According to r2SCAN molecular dynamics, the recoil ejection of Al(OH) from the surface of AlN(10-10) fully terminated with OH on the top Al atoms and H on the top N atoms, one per atom (single trajectory, recoil energy 15.55 eV, whole Al(OH) group kicked along the outward surface normal, 3 Al–N bonds to the surface, group's Al atom 2.16 Å below the topmost atom, 0.93 nm² cell, 0 K) has a rise of the Al(OH) (at 6.57 fs) of 0.53 Å, a rise of the Al(OH) (at 13.5 fs) of 1.04 Å, a rise of the Al(OH) (at 21.32 fs) of 1.53 Å, a rise of the Al(OH) (at 31.78 fs) of 2.07 Å, a rise of the Al(OH) (at 43.78 fs) of 2.55 Å and a rise of the Al(OH) (at 58.78 fs) of 3.01 Å.